Q: What does r2SCAN+rVV10 give for TaF5 adsorbed on hydroxylated monoclinic HfO2(-111), with 2.3 terminal OH and 2.3 bridging OH per nm² (coverage 0.76 per nm², intact) (remark: partly dissociated, with a bond stretched by over 18%; distant slab atoms move, so it may depend on the cell's size; a bond of the surface opens)?
A: The total Bader charge summed over the adsorbate atoms, net of nuclear charge is -0.36 e and the vacuum energy level shift on adsorption is 0.39 eV.

Task: estimate the rev-vdW-DF2 result for adsorbed CH3C on Si-terminated C54-TiSi2(111).
Answer: q_Bader(ads) -1.72 e, ΔWF on adsorption, 1.36 nm² per adsorbate -0.14 eV and maximum harmonic vibrational wavenumber of the adsorbate 2965 1/cm

Task: estimate the rev-vdW-DF2 result for atomic Si adsorbed on Si-terminated tetragonal MoSi2(112) precovered with 12.1 O per nm² (simulation cell of 1.24 nm² in the surface plane) (remark: the surface itself rearranges; the layer rearranges into a higher form than its reference, and a lower one may exist; the layer has a lower arrangement that the search missed; may include a further rebuilding of the surface).
Answer: q_Bader(ads) 0.14 e, ΔΦ (after minus before adsorption) -0.02 eV and maximum harmonic vibrational wavenumber of the adsorbate 504 1/cm

Q: What does rev-vdW-DF2 give for atomic Ta adsorbed on Al-terminated Al3Ta(110)?
A: The q_Bader(ads) is -0.43 e, the ΔWF on adsorption, 1.4 nm² per adsorbate is 0.08 eV and the maximum harmonic vibrational wavenumber of the adsorbate is 155 1/cm.